Simulation summary

We ran r2SCAN+rVV10 on ZrCp(NMe2)3 adsorbed on hydroxylated monoclinic ZrO2(-111), with 4.5 bridging OH per nm² (coverage 0.75 per nm², intact) and found that its shortest bond from adsorbate N to surface Zr is 2.50 Å, its shortest bond from adsorbate Zr to surface O is 2.23 Å, its largest change in zirconium-nitrogen bond length on adsorption is 0.278 Å, its largest change in zirconium-carbon bond length on adsorption is -0.049 Å and its largest change in carbon-nitrogen bond length on adsorption is 0.025 Å.
We ran scalar-relativistic LDA on an isolated pair of neutral Pd and Bi atoms (lowest electronic state found, head-on collision, by centre-of-mass energy) (remark: not checked against measurements) and found that its closest-approach distance at 300 eV is 1.015 Å, its closest-approach distance at 1000 eV is 0.761 Å and its closest-approach distance at 3000 eV is 0.559 Å.
When gaseous MoOCl2 is calculated with r2SCAN-D4//PBE0-D3(BJ), the energy of the broken-symmetry singlet relative to the triplet is 17.3 kJ/mol.
When the etch step HBr(g) → Br (on 1 Ti) + H (on 1 O) (HBr splitting its H-Br bond, starting over Ti and O) on clean anatase TiO2(101) (in-plane supercell area: 1.16 nm2) is calculated with r2SCAN+rVV10, the ΔZPE_ads (before reaction) is 0.03 eV and the ΔE_ZPE for the reaction, from isolated reactants to product is 0.12 eV.
We ran r2SCAN ΔSCF on r2SCAN+rVV10 geometries on a Cl atom (bonded to 3 Mo of the surface) of reacted AlCl3 (split into AlCl2 (on O) and Cl (on Mo)) on Mo(110) slab with a p(2×1) array of O adatoms in threefold-coordinated hollows (½ monolayer) (coverage = 0.89/nm2) (remark: not checked against measurements; other products may be lower) and found that its ΔBE(Cl 2p3/2) vs. Cl bonded to Al in AlCl3(g) (adsorbate-free surface work function Φ added) is -2.36 eV, its Cl 2p3/2 initial-state shift vs. Al-bound Cl in AlCl3(g), adsorbate-free surface work function added is 0.97 eV and its final-state contribution to the Cl 2p3/2 core-level shift relative to Cl bonded to Al in gas-phase AlCl3, with the work function of the adsorbate-free surface added is -3.33 eV.
When randomly placed Al atoms on Au sites in AuAl2 (Fm-3m) (5.8 per 100 lattice sites, or 17% of the Au sites, atoms at rest, averaged over directions) is calculated with r2SCAN + Kubo-Greenwood on PBEsol geometries (remark: not checked against measurements; spin-orbit coupling, which is left out, would probably raise it), the ρ0 is 14.4 μΩ cm and the ρ_res/c (c = defect concentration) is 2.5 μΩ cm per % of sites.
We ran GGA-PBEsol on the band of the S-H stretch of SH bonded to Hf (one mode per cell) at the reacting site after the step O-HfCl3* + H2S → O-HfCl2(SH)* + HCl (earlier: HfCl4 binds at O-H and loses Cl as HCl) on α-cristobalite SiO2(101) slab bearing 4.9 single silanols (≡Si-OH) per square nanometer of surface (slab model with a cell area of 1.6 nm²) (remark: not checked against measurements; the product may have lower forms) and found that its IR intensity per cell from the dynamic dipole normal to the surface is 0.0 km/mol.
When a substitutional W impurity at the Al site (WAl) in 2H-AlN (q = +3) is calculated with r²SCAN, the off-center displacement of W is 0.06 Å.
We ran GGA-PBEsol on the band of the C-H stretch of CH2 bonded to C and N (the lower in wavenumber of 2 such; one mode per cell) at the reacting site after the step Si-H* + Hf(NEtMe)4 → Si-NEtMe* + HfH(NEtMe)3 on Si(100)-(2×1):H with one H bonded to each Si of every dimer (slab model with a cell area of 1.2 nm²) (remark: the product may have lower forms) and found that its harmonic frequency is 2854 cm^-1.
When a periodic (101) heterostructure of rutile-structured TiO2 and SiO2 (1 and 3 cation planes in turn, stress-free, space group P21, the ideal rutile cell's axes, single domain at 0 K and fixed strain) is calculated with r2SCAN+rVV10 with PBEsol's Born charges and ε∞ (remark: this method missed its lab check; functionals disagree on how polar it is; the cell is polar, so this may be a frozen ferroelectric's response; undoped rutile TiO2 comes out much too soft), the average static permittivity ⟨εs⟩ is 155, the static dielectric constant perpendicular to the layers is 18.7, the a-axis static dielectric constant is 70.4, the static relative permittivity along the b axis is 374 and the static k value in the c direction is 21.3.
We ran r²SCAN on H interstitial in amorphous In-Ga-Zn-O (In:Ga:Zn = 3:1:1) (q = -1, hydroxyl site: O coordinated by Ga (1.88 Å), Ga (2.02 Å), next O 1.97 Å away from H) (remark: a learned potential made the glass; this method's wavenumbers just missed their lab check) and found that its calculated harmonic O-H stretch frequency is 3534 cm^-1, its r(O–H) is 0.975 Å and its Bader charge of H is 0.60 e.
When the reaction N2H4* → NH2NH* + H* on Ru(0001) precovered with 0.6 cymene per nm² (1.59 nm² cell, cymene: p-cymene) is calculated with harmonic transition-state theory on RPBE//rev-vdW-DF2 (remark: any barrier to entering the layer is left out), the log10 of the reactive sticking coefficient at 300 °C, neglecting site blocking by the layer is -5.1.